{"formula": "hydroxylated monoclinic HfO2(-111) with 2.3 terminal and 2.3 bridging OH/nm²", "case": "reaction O-H* + Si(OEt)4 → O-Si(OEt)3* + EtOH (first ligand exchange), 1.31 nm² slab cell", "xc": "rev-vdW-DF2//r²SCAN+rVV10", "remark": "r2SCAN+rVV10 missed its lab check on barriers", "activation barrier (from the adsorbed state) [eV]": 0.56, "transition-state energy (relative to the separated reactants) [eV]": -1.49, "reverse barrier (from the adsorbed products) [eV]": 0.62, "overall barrier (largest rise from any state to a later one, desorption included) [eV]": 0.77}